Simulation summary

Task: estimate the HISS result for V_O with 2 added H near the m-HfO<sub>2</sub>(001)/a-SiO<sub>2</sub> interface (2.5 Å from interface 1 in m-HfO<sub>2</sub>) (remark: one site in one model; not checked against measurements).
Answer: binding energy (positive if bound) relative to 2 free H atoms (Fermi level at the CBM of monoclinic HfO2) 5.86 eV

Q: What does HISS give for an O vacancy with added 2 H near the interface of orthorhombic Hf0.5Zr0.5O2(100) on amorphous SiO2 (5.9 Å into the orthorhombic Hf0.5Zr0.5O2 from interface 1) (remark: one site in one model; a broken-symmetry spin state; not checked against measurements)?
A: The total energy gain from adding 2 free H atoms, charge state -2 throughout is 5.87 eV.

Task: estimate the hybrid DFT (HSE06) result for O vacancy with 2 added H atoms near the amorphous Al<sub>2</sub>O<sub>3</sub>/amorphous SiO<sub>2</sub> interface (5.2 angstroms inside the Al<sub>2</sub>O<sub>3</sub> (amorphous) from interface 1) (remark: one site in one model; not checked against measurements).
Answer: total energy gain from adding 2 free H atoms, charge state 0 throughout 5.83 eV and binding energy of 2 H relative to free atoms (positive = bound), with the Fermi level at the conduction band minimum of amorphous Al<sub>2</sub>O<sub>3</sub> 5.05 eV

Q: What does hybrid DFT (HSE06) give for an N vacancy with added 2 H near the interface of Si3N4 on Si(001) (2.1 Å into the amorphous Si3N4 from interface 1) (remark: one site in one model; the defect moves or rebonds away from this site; includes a wider rearrangement of the stack; not checked against measurements)?
A: The E<sub>b</sub> relative to 2 isolated H atoms (E<sub>b</sub> > 0 if bound), E<sub>F</sub> at midgap of Si is 5.39 eV and the binding energy relative to 2 free H atoms (positive if bound), Fermi level at the CBM of Si is 6.52 eV.

Q: What does HISS give for a V_O–2H complex near the HfO<sub>2</sub>/Ge(001) interface (depth 0.4 Å into a-HfO<sub>2</sub> above interface 1, the upper Ge(001) face) (remark: one site in one model; includes a wider rearrangement of the stack; the carrier is trapped on other atoms nearby; not checked against measurements)?
A: The total energy gain from adding 2 free H atoms, charge state +1 throughout is 6.23 eV.

Task: estimate the hybrid DFT (HSE06) result for a Si vacancy with added 2 H near the interface of pseudomorphic Si0.75Ge0.25 on Si(001) (3.4 Å deep in Si<sub>0.75</sub>Ge<sub>0.25</sub>, measured from interface 1) (remark: one site in one model; a nearby site is lower; a lower state of another sort isn't counted; not checked against measurements).
Answer: total energy gain from adding 2 free H atoms, charge state 0 throughout 6.00 eV, total energy gain from adding 2 free H atoms, charge state -1 throughout 5.89 eV and binding energy relative to 2 atomic H (positive if bound), E<sub>F</sub> = 0 at the Si<sub>0.75</sub>Ge<sub>0.25</sub> VBM 6.00 eV